Calculated properties

[PBE+D3(BJ)] alpha-tin(II) oxide, biaxially strained by +1% in the (001) plane: minimum optical phonon frequency ω_min at the Γ point (imaginary modes negative) = 107.7 1/cm
[PET-MAD-S 1.6 (machine-learned potential)] YSc2AlN4 (space group Cm): minimum optical phonon frequency ω_min at the Γ point (imaginary modes negative) = 129.9 1/cm
[MACE-MPA-0 (machine-learned potential)] TlGaPAs (space group Pmm2), -0.75% biaxial strain in the (001) plane: minimum optical phonon frequency ω_min at the Γ point (imaginary modes negative) = 46.75 1/cm
[PET-OMat-S (machine-learned potential)] IrCo2Ni (space group P-6m2): minimum optical phonon frequency ω_min at the Γ point (imaginary modes negative) = 100.2 1/cm
[MACE-MPA-0 (machine-learned potential)] SnIn (space group P63/mmc), biaxially strained by -0.5% in the (11-20) plane: minimum optical phonon frequency ω_min at the Γ point (imaginary modes negative) = 62.62 1/cm
[optB88-vdW] Al2SeS (space group R3m): minimum optical phonon frequency ω_min at the Γ point (imaginary modes negative) = 73.38 1/cm
[DFT (PBEsol)] InSc2N3 (space group P4/mmm), uniaxial strain ∥ [001]: +4.5%: minimum optical phonon frequency ω_min at the Γ point (imaginary modes negative) = 78.09 1/cm
[r²SCAN+rVV10] NiFe2 (space group Fm-3m): minimum optical phonon frequency ω_min at the Γ point (imaginary modes negative) = 201.4 1/cm
[PET-OMat-S (machine-learned potential)] Al2Ti (space group Cmmm), uniaxial strain ∥ [001]: +1.5%: minimum optical phonon frequency ω_min at the Γ point (imaginary modes negative) = 199.3 1/cm
[DFT (PBEsol)] Co4N (space group Pm-3m): minimum optical phonon frequency ω_min at the Γ point (imaginary modes negative) = 107.2 1/cm
[DFT (PBE)] GaAl2InO6 (space group R3), biaxially strained by +3% in the (0001) plane: minimum optical phonon frequency ω_min at the Γ point (imaginary modes negative) = 144.3 1/cm, mean electronic dielectric constant ε∞ = 4.204, orientationally averaged refractive index in the long-wavelength limit = 2.050, Δn (ne − no) = -0.069
[DFT (LDA)] GeBi2Te4 (space group I-4m2): minimum optical phonon frequency ω_min at the Γ point (imaginary modes negative) = -84.58 1/cm
[DFT (PBEsol)] tantalum digermanide (space group I4/mmm), uniaxial strain ∥ [100]: +3%: minimum optical phonon frequency ω_min at the Γ point (imaginary modes negative) = 161.3 1/cm
[PBE+D3(BJ)] 1T-SnSe2 (space group P-3m1), +0.5% uniaxial strain along [1-100]: minimum optical phonon frequency ω_min at the Γ point (imaginary modes negative) = 124.4 1/cm
[DFT (r2SCAN)] α-quartz germanium(IV) oxide (space group P3121): minimum optical phonon frequency ω_min at the Γ point (imaginary modes negative) = 120.9 1/cm
[EAM (force field)] hcp elemental ruthenium, biaxially strained by -1% in the (0001) plane: minimum optical phonon frequency ω_min at the Γ point (imaginary modes negative) = 150.0 1/cm
[MACE-MPA-0 (machine-learned potential)] NbGa2SbO8 (space group Cm): minimum optical phonon frequency ω_min at the Γ point (imaginary modes negative) = 86.72 1/cm
[DFT (r2SCAN)] ordered AlSb0.25As0.75 (space group P-43m), biaxially strained by -0.75% in the (001) plane: minimum optical phonon frequency ω_min at the Γ point (imaginary modes negative) = 89.97 1/cm
[DFT (PBEsol)] CoAl2O4 (space group Fd-3m), +1.2% biaxial strain in the (001) plane: minimum optical phonon frequency ω_min at the Γ point (imaginary modes negative) = 183.1 1/cm
[MACE-MPA-0 (machine-learned potential)] AlNi2W (space group Fm-3m): minimum optical phonon frequency ω_min at the Γ point (imaginary modes negative) = 109.3 1/cm
[GFN1-xTB (tight binding)] L12 trinickel silicide, +3.6% (111) biaxial strain, out-of-plane dimension fixed: minimum optical phonon frequency ω_min at the Γ point (imaginary modes negative) = -116.2 1/cm
[SevenNet-l3i5 (machine-learned potential)] ZrHfN (space group Cmmm): minimum optical phonon frequency ω_min at the Γ point (imaginary modes negative) = 38.28 1/cm
[rVV10] Mo3CrS4Se4 (space group P3m1): minimum optical phonon frequency ω_min at the Γ point (imaginary modes negative) = 18.04 1/cm
[DFT (PBE)] AgCo (space group P4/nmm): minimum optical phonon frequency ω_min at the Γ point (imaginary modes negative) = 86.21 1/cm